{"formula": "polar orthorhombic hafnia", "sg": "Pca21", "case": "H_i-Ti_Hf pair, charge -2, spin 1/2, about C1 symmetry, nucleus: H with 3 Hf at 1.95 to 2.54 Å and 2 O at 2.12 to 2.14 Å, part of the defect, 2.62 Å from the atom with the most spin", "xc": "DD-PBE0 on HSE06 geometries", "remark": "the electron may be partly the host's own", "¹H isotropic hyperfine coupling constant [MHz]": -1.19, "¹H dipolar hyperfine coupling T (A∥ = a_iso + 2T) [MHz]": 4.85, "site spin magnetisation (Voronoi-cell integration) [electrons]": 0.008}
{"formula": "gaseous GeCl3(OCH2CF3)", "case": "name: trichloro(2,2,2-trifluoroethoxy)germane", "xc": "binary-encounter-Bethe (BEB) theory on G0W0 levels//ωB97X-D3(BJ)", "remark": "not checked against measurements", "total cross section for ionization by electron impact at 100 eV [Å²]": 20.5, "total cross section for ionization by electron impact at 200 eV [Å²]": 17.0, "total cross section for ionization by electron impact at 500 eV [Å²]": 10.4, "total cross section for ionization by electron impact at 1000 eV [Å²]": 6.40}
{"formula": "a (100) superlattice of anatase TiO2 and GeO2", "case": "2 and 1 cation planes in turn, stress-free, space group Imma, the ideal anatase cell's axes", "xc": "PBEsol on r2SCAN+rVV10 geometries", "remark": "this method missed its lab check", "optical relative permittivity parallel to a": 5.80, "high-frequency dielectric constant along b": 5.79, "ε∞ (E ∥ c)": 5.54}
{"formula": "β-Si3N4(0001) substrate with 6.0 OH sites/nm² and 6.0 NH sites/nm²", "case": "ordered monolayer of the aminosilane C10H16F9NSi (O-H* + R-SiMe2(NMe2) → O-SiMe2R* + HNMe2, R = 1H,1H,2H,2H-perfluorohexyl), molecular coverage 2 nm⁻², 1 per periodic cell", "xc": "r2SCAN+rVV10 on rev-vdW-DF2 geometries", "remark": "this kind of calculation missed its lab check; such changes were mostly too negative", "work function change upon coating (vacuum level shift, no band bending) [eV]": -0.38}